DFT results

## rhombohedral CsHgIn6 (R-3m)
Meep, on r2SCAN results
wire grid polarizer contrast ratio at 365 nm: 26.0 dB
wire-grid transmission for the passed polarisation at 365 nm: 72 %

## orthorhombic Sr2W2N5 (Ima2), gap: HSE06, wavelength: 365, period: 100, width: 30, height: 150
Meep, on r2SCAN results
wire grid polarizer contrast ratio at 365 nm: 25.2 dB
wire-grid transmission for the passed polarisation at 365 nm: 67 %